Computed values

[rev-vdW-DF2] clean Cu(111), ordered monolayer of the alcohol C12H26O (R-OH → RO* + ½ H2, R = dodecyl), 5.21 molecules per nm², 2 per cell: gauche defect count of the molecular tails = 0 per cell, ⟨N_bonds⟩ (molecule–surface) = 3 per molecule, mean d(O_mol–Cu_surf) = 2.07 Å
[rev-vdW-DF2] bare rutile TiO2(110), ordered monolayer of the thiol C18H38S (R-SH → RS* + H*, R = octadecyl, H* on a surface anion), 3.49 molecules per nm², 2 per cell (remark: sensitive to the slab's thickness; protons moved, so the layer isn't quite the equation's product): gauche defect count of the molecular tails = 0 per cell, ⟨N_bonds⟩ (molecule–surface) = 1 per molecule, mean d(S_mol–Ti_surf) = 2.62 Å
[rev-vdW-DF2] bare W(110), ordered monolayer of the amine C4H11N (R-NH2 → RNH2*, R = butyl), 4.04 molecules per nm², 2 per cell: gauche defect count of the molecular tails = 0 per cell, ⟨N_bonds⟩ (molecule–surface) = 1 per molecule, mean d(N_mol–W_surf) = 2.31 Å